We ran PBE+D3(BJ) on WMoS2Se2 (space group No. 156) (-0.75% biaxial strain parallel to (0001)) and found that its hole effective mass (harmonic mean over directions) is 0.864 m₀, its strain energy is 1.878 meV per atom and its mean in-plane normal stress in the tension-positive convention is -1.990 GPa.
We ran DFT-PBEsol on K2LaYTe4 (space group No. 12) and found that its a is 16.40 Å, its lattice constant b is 4.534 Å, its cell length c is 7.847 Å, its volumetric mass density is 4.709 g/cc, its average nearest-neighbor distance ⟨dNN⟩ is 3.194 Å and its angle between the a and c axes of the conventional cell is 99.18 deg.
When Sr2ZrTiO6 (space group Amm2) (started as Cm) is calculated with DFT-HSE06, the computed VBM–CBM gap is 4.44 eV.
When Al4P2AsSb (space group No. 160) is calculated with PET-OMat-S (machine-learned potential), the average volume per atom is 23.6 A^3/atom.
When Be2Zn2STe3 (space group No. 8) (+1% biaxial strain parallel to (001)) is calculated with DFT-PBEsol, the average volume per atom is 22.9 A^3/atom.
When WHfSi2O8 (space group No. 44) is calculated with DFT-r2SCAN, the E_form is -2.75 eV atom⁻¹.
When Cu2Sb2S5 (space group No. 164) is calculated with PBE+D3(BJ) (remark: doubtful), the electronic density of states near the Fermi level (within about 0.2 eV) is 0.600 states/eV per atom.
When Er3FeCrS7 (space group No. 173) is calculated with DFT-PBE, the average volume per atom is 19.7 A^3/atom.
We ran PET-OMAD-S (machine-learned potential) on Cs2TaBiS6 (space group No. 225) and found that its bulk modulus is 49 GPa.
When SnCd2SeTe2 (space group No. 156) (lattice fixed to that of SnGe2SeTe2) is calculated with r2SCAN+rVV10, the computed VBM–CBM gap is 0.00 eV.
When PbCdS2 (space group P3m1) is calculated with WC, the average volume per atom is 29.1 A^3/atom.
When TaVO5 (space group Pm) (at 5 GPa) is calculated with DFT-PBE, the hole effective mass (harmonic mean over directions) is 1.803 m₀.